Simulation summary

With B3LYP-D4/C-PCM with 12 explicit outer waters, we obtain for aqueous [Mn(C4H3O6)(H2O)3]⁻ (octahedral, sextet, ligand bound by 1 alcohol O and 2 carboxyl O, protonated at alcohol O; ligand, in any protonation state: L-tartrate) an average manganese–alcohol O bond length of 2.123 Å, an average Mn–O bond distance for coordinated carboxy groups of 2.204 Å, an average Mn–O$_w$ bond distance of 2.255 Å, a number of solute–H···OH₂ hydrogen bonds to the outer waters of 6 and a number of H-bonds accepted by the solute from the outer waters of 9.